Simulation summary

| Formula | Symmetry | Case | Theory | Result |
|---|---|---|---|---|
| NbBi₃O₇ | C222₁ | (010) surface plane | r²SCAN | ionization potential 5.22 eV |
| AlGa₃Y₃ | Cmcm | - | r²SCAN | computed band gap E_g 0.00 eV |